Crystal; Symmetry; Case; Method; Remark; Shortest La–La distance [Å]; Minimum interatomic distance r_min for La-Al pairs [Å]; Shortest Al–Al distance [Å]
Al₂La; Fd3̄m; antisite mixing between the sublattices, LRO parameter 0.76, ordered = 1, random = 0; GGA-PBEsol; "from only two cells; the lattice partly rebuilt itself on relaxing"; 2.96; 2.84; 2.55